DFT results

MnInCl6 (C2) by r2SCAN+U+rVV10 -> Mn 3d orbital occupancy per atom 5.1, occupied Mn 3d band centre relative to the VBM -3.93 eV, In 5s orbital occupancy per atom 0.8, occupied In 5s band centre relative to the VBM -6.89 eV, In 5p orbital occupancy per atom 1.4, Cl 3p orbital occupancy per atom 5.4
PbZrF6 (Fm-3m) by r²SCAN -> F 2p orbital occupancy per atom 5.6, occupied F 2p band centre relative to the VBM -2.48 eV
SbI₂F₆ (P1̄) by r2SCAN+rVV10 -> Sb 5s orbital occupancy per atom 0.6, occupied Sb 5s band centre relative to the VBM -9.33 eV, Sb 5p orbital occupancy per atom 0.8, occupied Sb 5p band centre relative to the VBM -6.18 eV, I 5p orbital occupancy per atom 4.4, occupied I 5p band centre relative to the VBM -2.52 eV
Cs₂RbNpF₈ (I4̄m2) by r2SCAN+U -> Cs 5p orbital occupancy per atom 5.9, occupied Cs 5p band centre relative to the VBM -5.34 eV, Rb 4p orbital occupancy per atom 6.0, occupied Rb 4p band centre relative to the VBM -7.93 eV, Np 6d orbital occupancy per atom 1.2, occupied Np 6d band centre relative to the VBM -3.45 eV